With WC, we obtain for tetragonal Ba<sub>2</sub>Cu<sub>3</sub>O<sub>8</sub>Y (space group P4/mmm, no. 123) (-3% biaxial strain in the (001) plane, other dimensions held) (remark: doubtful) an average DOS within approximately ±0.4 eV of the Fermi level of 0.451 states/eV per atom.
Calculations on trigonal Cd<sub>4</sub>S<sub>3</sub>Se (space group P3m1, no. 156) with PET-OMAD-S (machine-learned potential) yield a mean atomic volume of 25.6 Å^3/atom.